Computed values

With WC, we obtain for the Fe-Pt-Ni compound Fe₂PtNi (P2/m) a density of states within about 0.2 eV of the Fermi level of 0.892 states/eV per atom, a spin polarisation near the Fermi level of -60.68 % and a largest spin moment on one atom of 2.868 μB.

With PBE+U, we obtain for the gadolinium europium boride Gd₃EuB₂₄ (P4/mmm) a volume of 10.0 Å³/atom.

Calculations on Co₂NBr (P-4m2) (using the Co₂NCl cell parameters) with GGA-PBEsol (remark: doubtful) yield a density of states within about 0.2 eV of the Fermi level of 0.466 states/eV per atom.

Calculations on the Ag-Cu-Pt compound AgCuPt (P3m1) with PW91 yield a density of states within about 0.2 eV of the Fermi level of 0.379 states/eV per atom and a mean Fermi velocity of 8.252 10⁵ m/s.